First-principles data

crystal, case, method, remark, result
decomposition of adsorbed CH₃N(CH₃)CH₂CHCH₂ to adsorbed N(CH₃)₂ and adsorbed CH₂CHCH₂ on Al-terminated θ-CuAl₂(001), -, RPBE//rev-vdW-DF2, -, activation barrier from the adsorbed reactant 0.81 eV; energy of the transition state relative to the gas-phase reactant 0.05 eV
CH₃C(O)₂CHC(CH₃)O* dissociation into CH₃C(CH)O* and CH₃C(O)O* on Rh(111), -, RPBE//rev-vdW-DF2, -, activation barrier from the adsorbed reactant 0.00 eV
"surface reaction cyclo[CH(SiCl)CHCHCHCH](ads) → cyclo[CH(Si)CHCHCHCH](ads) + Cl(ads) on PtSi(011) (Si termination, b < a < c setting)", -, RPBE//rev-vdW-DF2, "only an estimate, as no saddle converged", activation barrier from the adsorbed reactant 0.49 eV
CCCCC* dissociation into CCC* and C2* on Ru(0001), -, optB88-vdW//rev-vdW-DF2, "the same calculation in rev-vdW-DF2 missed its lab check; the barrier may be too low, as DFT didn't follow the whole path", activation barrier from the adsorbed reactant 1.24 eV
the reaction CHOH* → HCO* + H* on Si-terminated CoSi2(111), -, RPBE//rev-vdW-DF2, -, activation barrier from the adsorbed reactant 0.63 eV
the reaction CH3C(CH)O* → CH3C(C)O* + H* on Mo(110), -, optB88-vdW//rev-vdW-DF2, the same calculation in rev-vdW-DF2 missed its lab check, activation barrier from the adsorbed reactant 0.73 eV
surface decomposition of Co(CH₂CCH₂)* to Co* + CH₂CCH₂* over Co(0001), -, rev-vdW-DF2, this method missed its lab check; the program warned about an electronic state, activation barrier from the adsorbed reactant 0.43 eV
reaction SiCl2SiCl3* → SiCl3* + SiCl2* on Si-terminated tetragonal MoSi2(112) precovered with 3.2 CH per nm², A = 1.24 nm², r²SCAN+rVV10//rev-vdW-DF2, "the same calculation in rev-vdW-DF2 missed its lab check on clean surfaces' barriers; the barrier may be too high, as the path starts above the reactants' lowest state; the surface itself rearranges", activation barrier from the adsorbed reactant 0.89 eV